At the r2SCAN+rVV10 level, orthorhombic Cd$_{2}$(OH)$_{2}$ClF (Pmc2$_{1}$) shows an energy separation to the next conduction band at the CBM of 1.95 eV, a closest approach in energy of the top valence band to the next lower band around the VBM of 0.00 eV, a minimum eigenvalue of the hole effective-mass tensor of 0.74 m0, a largest principal effective mass of holes of 25 m0, an absolute VBM offset between spin channels of 0.00 eV and an energy separation to the next band at the valence band maximum of 0.03 eV.
According to r2SCAN+rVV10, monoclinic Na$_{3}$Pr$_{2}$YO$_{6}$ (C2/m) has an energy separation to the next conduction band at the CBM of 0.86 eV, a closest approach in energy of the top valence band to the next lower band around the VBM of 0.00 eV, a minimum eigenvalue of the hole effective-mass tensor of 3.54 m0, a largest principal effective mass of holes of 6.40 m0, an absolute VBM offset between spin channels of 0.00 eV and an energy separation to the next band at the valence band maximum of 0.13 eV.
According to r2SCAN+rVV10, Cd(OH)F (Pnma) has an energy separation to the next conduction band at the CBM of 2.15 eV, a closest approach in energy of the top valence band to the next lower band around the VBM of 0.00 eV, a minimum eigenvalue of the hole effective-mass tensor of 0.70 m0, a largest principal effective mass of holes of 41.27 m0, an absolute VBM offset between spin channels of 0.00 eV and an energy separation to the next band at the valence band maximum of 0.04 eV.
According to r2SCAN+rVV10, C-type Sc$_{2}$O$_{3}$ has an energy separation to the next conduction band at the CBM of 0.56 eV, a closest approach in energy of the top valence band to the next lower band around the VBM of 0.00 eV, a minimum eigenvalue of the hole effective-mass tensor of 3.54 m0, a largest principal effective mass of holes of 3.54 m0, an absolute VBM offset between spin channels of 0.00 eV and an energy separation to the next band at the valence band maximum of 0.00 eV.
At the r2SCAN+rVV10 level, SnO(SeO4) (C2/c) shows an energy separation to the next conduction band at the CBM of 1.69 eV, a closest approach in energy of the top valence band to the next lower band around the VBM of 0.15 eV, a minimum eigenvalue of the hole effective-mass tensor of 2.28 m0, a largest principal effective mass of holes of 16.02 m0, an absolute VBM offset between spin channels of 0.00 eV and an energy separation to the next band at the valence band maximum of 0.42 eV.
At the r2SCAN+rVV10 level, triclinic MgTiSnO$_{2}$(AsO$_{4}$)$_{2}$ (P$\bar{1}$) shows an energy separation to the next conduction band at the CBM of 0.21 eV, a closest approach in energy of the top valence band to the next lower band around the VBM of 0.00 eV, a minimum eigenvalue of the hole effective-mass tensor of 13.49 m0, a largest principal effective mass of holes of 36.64 m0, an absolute VBM offset between spin channels of 0.00 eV and an energy separation to the next band at the valence band maximum of 0.07 eV.
According to r2SCAN+rVV10, monoclinic Pb(SO$_{4}$)F$_{2}$ (P2$_{1}$/c) has an energy separation to the next conduction band at the CBM of 0.65 eV, a closest approach in energy of the top valence band to the next lower band around the VBM of 0.00 eV, a minimum eigenvalue of the hole effective-mass tensor of 2.38 m0, an absolute VBM offset between spin channels of 0.00 eV and an energy separation to the next band at the valence band maximum of 0.00 eV.
At the r²SCAN level, Li3Cu2Al5S10 (P21) shows an energy separation to the next conduction band at the CBM of 0.41 eV, a closest approach in energy of the top valence band to the next lower band around the VBM of 0.00 eV, a minimum eigenvalue of the hole effective-mass tensor of 4.61 m0, a largest principal effective mass of holes of 12.98 m0, an absolute VBM offset between spin channels of 0.00 eV and an energy separation to the next band at the valence band maximum of 0.02 eV.
According to r2SCAN+rVV10, Mg2CdO3 (P-3m1) has an energy separation to the next conduction band at the CBM of 4.16 eV, a closest approach in energy of the top valence band to the next lower band around the VBM of 0.00 eV, a minimum eigenvalue of the hole effective-mass tensor of 1.13 m0, a largest principal effective mass of holes of 2.79 m0, an absolute VBM offset between spin channels of 0.00 eV and an energy separation to the next band at the valence band maximum of 0.00 eV.
At the r²SCAN level, α-Al2O3 (R-3c) shows an energy separation to the next conduction band at the CBM of 2.98 eV, a closest approach in energy of the top valence band to the next lower band around the VBM of 0.00 eV, a minimum eigenvalue of the hole effective-mass tensor of 2.26 m0, a largest principal effective mass of holes of 4.61 m0, an absolute VBM offset between spin channels of 0.00 eV and an energy separation to the next band at the valence band maximum of 0.04 eV.
At the r2SCAN+rVV10 level, orthorhombic Cs$_{2}$Rb$_{3}$Na$_{2}$Ag$_{8}$V$_{5}$O$_{20}$ (I222) shows an energy separation to the next conduction band at the CBM of 0.18 eV, a closest approach in energy of the top valence band to the next lower band around the VBM of 0.13 eV, a minimum eigenvalue of the hole effective-mass tensor of 1.06 m0, a largest principal effective mass of holes of 35.62 m0, an absolute VBM offset between spin channels of 0.00 eV and an energy separation to the next band at the valence band maximum of 0.25 eV.
At the r²SCAN level, BiAlO3 (Pmc21) shows an energy separation to the next conduction band at the CBM of 0.16 eV, a closest approach in energy of the top valence band to the next lower band around the VBM of 0.41 eV, a minimum eigenvalue of the hole effective-mass tensor of 0.61 m0, a largest principal effective mass of holes of 0.96 m0, an absolute VBM offset between spin channels of 0.00 eV and an energy separation to the next band at the valence band maximum of 0.52 eV.
At the r2SCAN+rVV10 level, trigonal Rb$_{3}$Na(TeO$_{3}$)$_{2}$ (P$\bar{3}$) shows an energy separation to the next conduction band at the CBM of 1.15 eV, a closest approach in energy of the top valence band to the next lower band around the VBM of 0.25 eV, a minimum eigenvalue of the hole effective-mass tensor of 1.11 m0, a largest principal effective mass of holes of 3.56 m0, an absolute VBM offset between spin channels of 0.00 eV and an energy separation to the next band at the valence band maximum of 0.44 eV.
According to r²SCAN, Mg2HgCdS4 (I-42m) has an energy separation to the next conduction band at the CBM of 2.19 eV, a closest approach in energy of the top valence band to the next lower band around the VBM of 0.00 eV, a minimum eigenvalue of the hole effective-mass tensor of 0.99 m0, a largest principal effective mass of holes of 1.40 m0, an absolute VBM offset between spin channels of 0.00 eV and an energy separation to the next band at the valence band maximum of 0.00 eV.
At the r2SCAN+rVV10 level, monoclinic Sr$_{2}$BiTaO$_{6}$ (P2$_{1}$/c) shows an energy separation to the next conduction band at the CBM of 0.25 eV, a closest approach in energy of the top valence band to the next lower band around the VBM of 0.00 eV, a minimum eigenvalue of the hole effective-mass tensor of 0.48 m0, a largest principal effective mass of holes of 0.75 m0, an absolute VBM offset between spin channels of 0.00 eV and an energy separation to the next band at the valence band maximum of 0.00 eV.
According to r²SCAN, tetragonal CuMgBeAlS$_{4}$ (I$\bar{4}$) has an energy separation to the next conduction band at the CBM of 0.56 eV, a closest approach in energy of the top valence band to the next lower band around the VBM of 0.01 eV, a minimum eigenvalue of the hole effective-mass tensor of 3.40 m0, a largest principal effective mass of holes of 5.08 m0, an absolute VBM offset between spin channels of 0.00 eV and an energy separation to the next band at the valence band maximum of 0.04 eV.